Simulation summary

SnNiCoSi (space group P4mm) | DFT (LDA) | formation energy per atom: -0.21 eV per atom
In2CS (space group R3m) | PET-OMat-S (machine-learned potential) | formation energy per atom: 0.25 eV per atom
SeS5 (space group C2) | PET-OMat-S+D3(BJ) (machine-learned potential) | formation energy per atom: -0.08 eV per atom
Ca3LaSn2 (space group P-3m1) | DFT-PBEsol (remark: doubtful: it includes the strain energy of another functional's geometry) | formation energy per atom: -0.64 eV per atom
Ba3SiO5 (space group I4/mcm) | MACE-MPA-0+D3(BJ) (machine-learned potential) | formation energy per atom: -3.11 eV per atom
Lu2LaYB16 (space group Pm) | SCAN (remark: doubtful: it includes the strain energy of another functional's geometry) | formation energy per atom: -0.59 eV per atom
PbCoTh (space group P-62m) | DFT (r2SCAN) | formation energy per atom: -0.24 eV per atom
IrCuGe2 (space group Pnnm) | PET-MAD-S 1.6 (machine-learned potential) | formation energy per atom: -0.19 eV per atom